Computed values

When CoPt4Zn in P4/mmm is calculated with DFT (PBEsol), the volume per atom is 14 Å^3/atom.